DFT (LDA) run on Na4B2O5 (C2/c) finished: computed bandgap energy = 3.49 eV
DFT-PBEsol run on YAlO3(11-20) (R-3c), 8.0 Å film (remark: doubtful: it includes the strain energy of another functional's geometry) finished: specific surface energy = 1.52 J/m²
PET-MAD-S 1.6 (machine-learned potential) run on RuP(100) (Pnma), 5.5 Å film finished: specific surface energy = 2.25 J/m²
DFT-PBE run on AlCu(10-10) (R-3m), 6.4 Å film finished: density of states N(E) averaged over approximately EF ± 0.2 eV = 0.318 states/eV per atom
HSE06@PBE run on AlAs, (10-10) film, about 14 Å thick, with Sb for the outermost As finished: computed bandgap energy = 1.26 eV
DFT-PBEsol run on Sn2SiGe3 (Cm) finished: minimum interatomic distance excluding H atoms = 2.409 Å
HSE06@PBE run on rh-In2O3(0001), 9.8 Å film finished: EA = 4.98 eV; vs expt.: In2O3 (Ia-3): electron affinity 4.5 eV
DFT (LDA) run on SnPb2Ge3 (I-4m2), neutral Ge on the Sn site, 30-atom cell (remark: doubtful) finished: density of states N(E) averaged over approximately EF ± 0.4 eV = 0.163 states/eV per atom